Computed values

When Rh2Cu7 (#69) is calculated with HSE06, the calculated band gap is 0.00 eV.
We ran HSE06 on Ag2MgSnSTe3 (#9) (at the lattice parameters of Ag2CdSnSTe3) and found that its calculated band gap is 0.82 eV.
When B1 HfN ([111] axis strained by +2.4%, remaining dimensions unchanged) is calculated with HSE06, the calculated band gap is 0.00 eV. Experiment gives unstrained HfN (Fm-3m) a band gap of 0 eV (a metal, no gap).
We ran HSE06+D3(BJ) on NbPt4Se8Te2 (#156) (under 1 GPa) and found that its calculated band gap is 0.00 eV.
When Ag2SbGaSe4 (#39) is calculated with M06, the calculated band gap is 1.85 eV.
We ran HSE06 on FeGa2 (#70) (at the lattice parameters of FeAl2) and found that its calculated band gap is 0.62 eV.
When MgGa2SiN4 (#25) is calculated with PBEsol, the calculated band gap is 1.46 eV.
When Ir3PtPd3Al (#15) is calculated with r2SCAN, the calculated band gap is 0.00 eV.